DFT results

According to HISS, substitutional N at the O site in amorphous InGaZnO4 (at an O site originally bonded to Ga at 1.82 Å, In at 2.10 Å, In at 2.11 Å) (remark: a learned potential made the glass; not checked against measurements, and a related check on crystals missed; one site in one model) has a transition level below conduction band (+1/-1) of 1.24 eV and a transition level above valence band (+1/-1) of 2.02 eV.